HISS gives the (010) surface of In2Ga2P3As (Cm) (10.1 Å film) an ionization energy of 5.89 eV. HSE06 hybrid DFT predicts that the (100) surface of Mg2Zn3S4Se (I-4m2) (7.8 Å film) has an ionization energy of 6.62 eV. DFT (PBEsol) predicts that an isolated sheet of germanium monoxide has an ionization energy of 5.72 eV. TASK predicts that the (110) cubic KTlCl₂ surface (Fm-3m) (8.0 Å film) has an ionization energy of 5.98 eV.